Computed values

1. In₅Al₂P₄As₃ in R3m, No. 160: DFT-PBEsol transverse speed of sound in a polycrystal 2.656 km/s, elastic Debye temperature 301.6 K
2. MgRuGa in Pmmm: optB88-vdW transverse speed of sound in a polycrystal 2.910 km/s, elastic Debye temperature 366.6 K
3. YZr3 in Pmm2: DFT-PBEsol transverse speed of sound in a polycrystal 2.559 km/s, elastic Debye temperature 293.9 K
4. Mn₄ZnGa₃Ge₄ in Amm2, No. 38: MACE-MPA-0 (machine-learned potential) transverse speed of sound in a polycrystal 2.614 km/s, elastic Debye temperature 351.2 K
5. Mg5CdPt4Au2 in I4/mmm: PET-OMat-S (machine-learned potential) transverse speed of sound in a polycrystal 1.982 km/s, elastic Debye temperature 257.7 K
6. Ca₂WSeO₈ in I4̄, No. 82: DFT-PBEsol transverse speed of sound in a polycrystal 2.682 km/s, elastic Debye temperature 383.9 K
7. RbCdIrBr₅Cl in P1, No. 1: DFT-PBEsol transverse speed of sound in a polycrystal 1.156 km/s, elastic Debye temperature 120.2 K
8. InSiCN in P3m1, No. 156: DFT-PBEsol transverse speed of sound in a polycrystal 4.205 km/s, elastic Debye temperature 599.6 K
9. zincblende MgS: DFT-PBEsol transverse speed of sound in a polycrystal 2.971 km/s, elastic Debye temperature 352.5 K
10. Pt₃AuAl₈ in Pm3̄m, No. 221: DFT-PBEsol transverse speed of sound in a polycrystal 2.134 km/s, elastic Debye temperature 277.0 K
11. NbRuPtPd in Pmmm, No. 47: DFT-PBEsol transverse speed of sound in a polycrystal 3.164 km/s, elastic Debye temperature 427.7 K
12. Mn₂FeAl₃ in P4/mmm, No. 123: DFT-PBEsol transverse speed of sound in a polycrystal 4.155 km/s, elastic Debye temperature 597.7 K
13. Ag₅AuO₄ in C2/m, No. 12: SevenNet-l3i5 (machine-learned potential) (remark: doubtful: it relaxed to a cell whose proportions differ from the given one's by over 8%) transverse speed of sound in a polycrystal 0.850 km/s, elastic Debye temperature 109.5 K
14. AgBiW₂O₈ in P1̄, No. 2: DFT-PBEsol transverse speed of sound in a polycrystal 2.176 km/s, elastic Debye temperature 303.8 K
15. Cd₃Sc₃As₃Se₂S in Cm, No. 8: SevenNet-l3i5 (machine-learned potential) transverse speed of sound in a polycrystal 1.506 km/s, elastic Debye temperature 165.5 K
16. Ag₂CdSiSe₂Te₂ in C2, No. 5: DFT-PBEsol transverse speed of sound in a polycrystal 1.605 km/s, elastic Debye temperature 178.1 K